{"formula": "rhombohedral Mg5Ag5Zn2", "sg": "R-3m", "xc": "DFT-r2SCAN", "free-carrier plasma energy without interband screening [eV]": 6.83, "lowest of the three principal unscreened plasma energies [eV]": 5.64, "lowest bulk plasmon energy [eV]": 8.69, "localized surface plasmon resonance quality factor −ε_1/ε_2 at 633 nm": 1.1, "α_s (opaque sample) [%]": 21, "light transmittance τ_v of a 10 nm layer [%]": 27}